monoclinic HfO2 (P21/c), Br on O's site, charge -1, on the O site with 3 Hf at 2.04 to 2.14 Å, atom: Br with 4 Hf at 2.49 to 3.09 Å and 10 O at 2.60 to 3.20 Å, part of the defect; PBEsol ΔSCF on r2SCAN geometries (remark: such values missed their lab check, which had only other elements); Br 3d XPS chemical shift vs. Br on the O site (q = +1): -0.56 eV